Task: estimate the rev-vdW-DF2 result for Al(CH$_{3}$)Cl* dissociation into AlCl* and CH$_{3}$* on the Al/Ir-terminated IrAl(110) surface (remark: this method missed its lab check; no saddle was found on the path).
Answer: maximum energy along the proposed reaction path, relative to the adsorbed reactant 0.36 eV

Task: estimate the harmonic transition-state theory on rev-vdW-DF2 result for the reaction H2O* → OH* + H* on Mo(110) precovered with 10.7 O per nm² (1.12 nm² cell) (remark: this method missed its lab check on clean surfaces' barriers; the layer has a lower arrangement that the search missed; counts from the reactant's rearranged layer; any barrier to entering the layer is left out).
Answer: log₁₀ of the reaction probability per gas-surface collision at 300 °C, without blocking by the layer -2.4

Task: estimate the r2SCAN on HSE06 geometries result for a S$_{\mathrm{O}}$ center in bixbyite In$_{2}$O$_{3}$ (+1 charge state, S = 1/2, symmetry close to C1) (remark: this charge is never the stable one).
Answer: sum of In atomic spin populations 0.01 electrons, sum of O atomic spin populations 0.57 electrons and sum of S atomic spin populations 0.41 electrons

Task: estimate the PBEsol on HSE06 geometries result for a nearest-neighbor C$_{\mathrm{N}}$–V$_{\mathrm{N}}$ pair in sinoite (Si$_{2}$N$_{2}$O) (charge +3, spin 1/2, about C1 symmetry, nucleus: C with 3 Si at 1.75 to 1.85 Å, part of the defect and with the most spin).
Answer: ¹³C Fermi contact term a 57.6 MHz, ¹³C anisotropic hyperfine parameter b (A∥ = a + 2b) 61.9 MHz and N↑ − N↓ in the atom's Voronoi cell 0.726 electrons

Q: What does r2SCAN+rVV10 give for dichlorobis(cyclopentadienyl)hafnium adsorbed on a full inhibitor layer of (dimethylamino)trimethylsilane (bound by SiMe3(NMe2) → SiC5H14N* + ½ H2; 1.9 per nm²) on bare Ru(0001) slab (1.57 nm² periodic slab model)?
A: The closest H···H contact between the adsorbed molecule and the inhibitor layer is 2.16 Å, the height of the precursor Hf atom above the topmost heavy atom of the undisturbed layer is 2.8 Å and the net molecular charge in the adsorbed state (Bader partitioning) is -0.01 e.

Task: estimate the hybrid DFT (HSE06) result for V_O near the GeO$_{2}$/Ge(001) interface (5.1 Å into the amorphous GeO2 from interface 2, total charge 0, reaction: Ge-Ge + H2 → Ge-H + H-Ge) (remark: one path at one site in one model; may include a change elsewhere in the stack; not checked against measurements).
Answer: E$_{TS}$ − E$_{IS}$ 1.55 eV, reverse reaction barrier 2.57 eV and energy difference between final and initial states, E$_{f}$ − E$_{i}$ -1.02 eV

Task: estimate the PBE0-D3(BJ)/SMD//B3LYP-D4 result for the reaction HCl + Zr(OH)$_{3}$(OHf(OH)$_{3}$) → HfCl(OH)$_{3}$ + Zr(OH)$_{4}$ in aqueous solution (1 M in pure H2O, no dissociation, no explicit solvent waters) (remark: checked against only a few measurements).
Answer: reaction free energy at 25 °C -40.4 kJ mol⁻¹

Task: estimate the r2SCAN+rVV10 result for a neutral B atom on Ga's site in clean (10$\bar{1}$0) surface of GaN (1.32 nm² simulation cell) (remark: this method missed its lab check).
Answer: segregation energy from the sixth atomic layer to the top atomic layer, negative if favourable -1.85 eV, subsurface segregation energy from layer 6 to layer 2, negative if favored -0.57 eV, 6th-to-3rd-layer segregation energy, negative when segregation is favoured -0.07 eV and ΔE(6→4), negative when favorable -0.09 eV

Q: What does HSE06 on r2SCAN geometries give for P42/mnm SnO$_{2}$ with [Sb_Sn] = 1.7×10²¹ cm⁻³ (6.25% of Sn sites) (periodic neutral impurities, r2SCAN lattice of the undoped host, spin-orbit coupling neglected) (remark: this method missed its lab check)?
A: The theoretical bandgap shift of the undoped host with the same number of added electrons and a uniform compensating background is -0.156 eV, the increase in the absorption threshold energy on adding the same number of electrons to the undoped host in jellium is 1.752 eV, the m*$_{e}$,opt of the undoped host at matched carrier density with jellium compensation is 0.418 m_0 and the bare plasma frequency ω$_{p}$ of the dopant-free host with equally many electrons in jellium is 2.38 eV.

Q: What does DFT (r2SCAN) give for fluorine substituting for oxygen in amorphous indium gallium zinc oxide (In:Ga:Zn = 5:1:6) (at an O site with original Zn–O bond lengths of 1.91, 1.93, 1.94 and 1.98 Å) (remark: a learned potential made the glass; not checked against measurements; one site in one model)?
A: The incorporation energy of ½F$_{2}$ into the O vacancy (initial charge 0, final charge +1, Fermi energy at the CBM, negative if exothermic) is -4.76 eV and the incorporation energy of ½F$_{2}$ into the O vacancy (initial charge +2, final charge +1, Fermi energy at the CBM, negative if exothermic) is -4.46 eV.

Task: estimate the DD-PBE0 result for a defect of charge +2 consisting of holes self-trapped as a peroxide in an amorphous oxide of indium, gallium and zinc in the atomic ratio 2:1:3 (on atoms within a few Å of an O site at the top of the valence band, originally bonded to Ga at 1.98 Å, Zn at 2.02 Å, In at 2.22 Å, In at 2.30 Å) (remark: a learned potential made the glass; not checked against measurements, and a related check on crystals missed; one site in one model).
Answer: (0/2+) CTL below the CBM 2.08 eV and (0/2+) CTL above the VBM 0.97 eV

Q: What does r2SCAN + harmonic transition-state theory give for a Si dangling bond (backed by two Si and one O) near the interface of HfO2 on Si(001) (0.6 Å into the Si from interface 2, the lower (001) face of Si against HfO2, total charge 0, reaction: Si• + H2 → Si-H + H) (remark: one path at one site in one model; the released atom ends up bonded, not free; only H's modes are counted; no tunnelling; the same calculation in HSE06 missed its lab check)?
A: The H/D KIE for the forward step at 125 °C is 5.3, the H/D KIE for the forward step at 400 °C is 3.0, the ratio of reverse rate constants for H and D, k$_{r}$(H)/k$_{r}$(D), at 125 °C is 3.1 and the ratio of reverse rate constants for H and D, k$_{r}$(H)/k$_{r}$(D), at 400 °C is 2.0.